DFT results

- silver silicide Ag3Si2 (R-3m, #166): r2SCAN lowest optical-branch frequency at the BZ center (negative for an imaginary mode) 50.72 1/cm
- PbSi2CGe2 (P3m1, #156), +1% (11-20) biaxial strain: r2SCAN+rVV10 calculated energy gap 0.00 eV